First-principles data

Crystal & Functional & Remark & Density [g/cm³] & Young's modulus [GPa] & Mean coordination of the cations & Mean bond length [Å] & Formation energy [eV/atom] \\
\hline
amorphous Ti61Pb39 oxide & r2SCAN+rVV10 & a learned potential made the glass & 6.033 & 60.6 & 5.55 & 2.172 & -2.72 \\